First-principles data

According to BEEF-vdW, a neutral Rh vacancy in orthorhombic RuRhAl₁₂ in #38 (56 atoms per supercell) has an electronic DOS in a window of about ±0.4 eV centered on the Fermi energy of 0.339 states/eV per atom.
According to HSE06, a neutral Ru-on-Ta antisite defect in orthorhombic TaRuPtPd in #47 (32 atoms per supercell) has an electronic DOS in a window of about ±0.4 eV centered on the Fermi energy of 0.600 states/eV per atom.